Computed values

IrSb<sub>2</sub>C<sub>3</sub>O<sub>3</sub>F<sub>13</sub> in #2 by HSE06 hybrid DFT → calculated direct gap E<sub>g</sub>^dir 5.02 eV